Simulation summary

| Compound | Space group | Method | Result |
|---|---|---|---|
| PdAg₂ | C2/m, no. 12 | r2SCAN | states at the Fermi level per eV per atom of its element (Pd 4d) 0.34; states at the Fermi level per eV per atom of its element (Ag 4d) 0.040 |
| ZrNb3Fe8 | R3m | r2SCAN | states at the Fermi level per eV per atom of its element (Zr 4d) 0.62; states at the Fermi level per eV per atom of its element (Nb 4d) 1.33; states at the Fermi level per eV per atom of its element (Fe 3d) 0.55 |
| Nb₂Co₃Pt₂ | C2/m, no. 12 | r2SCAN | states at the Fermi level per eV per atom of its element (Nb 4d) 0.61; states at the Fermi level per eV per atom of its element (Co 3d) 0.73; states at the Fermi level per eV per atom of its element (Pt 5d) 0.23 |
| Ca3Cu2Ge4 | C2/m | r2SCAN | states at the Fermi level per eV per atom of its element (Ca 3d) 0.35; states at the Fermi level per eV per atom of its element (Cu 3d) 0.13; states at the Fermi level per eV per atom of its element (Ge 4s) 0.016; states at the Fermi level per eV per atom of its element (Ge 4p) 0.41 |
| VCr₅Mn₆ | Cmmm, no. 65 | r2SCAN | states at the Fermi level per eV per atom of its element (V 3d) 0.31; states at the Fermi level per eV per atom of its element (Cr 3d) 0.68; states at the Fermi level per eV per atom of its element (Mn 3d) 0.19 |
| ScZn₂ | P-62m, no. 189 | r2SCAN | states at the Fermi level per eV per atom of its element (Sc 3d) 0.80; states at the Fermi level per eV per atom of its element (Zn 3d) 0.008 |
| Zr₂Ni₃P₃ | Pnma, no. 62 | r2SCAN | states at the Fermi level per eV per atom of its element (Zr 4d) 0.52; states at the Fermi level per eV per atom of its element (Ni 3d) 0.60; states at the Fermi level per eV per atom of its element (P 3p) 0.24 |
| Zr₂CuIn | I4/mmm, no. 139 | r2SCAN | states at the Fermi level per eV per atom of its element (Zr 4d) 1.29; states at the Fermi level per eV per atom of its element (Cu 3d) 0.11; states at the Fermi level per eV per atom of its element (In 5s) 0.026; states at the Fermi level per eV per atom of its element (In 5p) 0.26 |